Computed values

unsupported (101) thin film of I41/amd anatase TiO2 with a thickness of 6 metal-atom layers, 2 × 1 lateral supercell, no passivation, Mg_Ti ×1 and V_O ×1 per 39 Å² cell, dopants in the mid-slab layers | r2SCAN on r2SCAN+rVV10 geometries (remark: not checked against measurements) | solution energy (taking up rock-salt MgO and giving off rutile TiO2): 1.457 eV per Mg | size of the change in the vacuum-level discontinuity caused by doping: 0.06 eV